DFT results

V_Si near the SiO2/Si0.5Ge0.5(001) interface (Si0.5Ge0.5 strain-relaxed), 8.9 Å from interface 2 on the Si0.5Ge0.5 side, at a site with 2 Ge and 2 Si nearest neighbours by hybrid DFT (HSE06) (remark: one site in one model; one charge is only metastable; a nearby site is lower; a lower state of another sort isn't counted; this method missed its lab check) -> defect level (-3/-4) above EV of a-SiO2 5.55 eV, trap depth below the conduction band of amorphous SiO2, -3/-4 transition 1.92 eV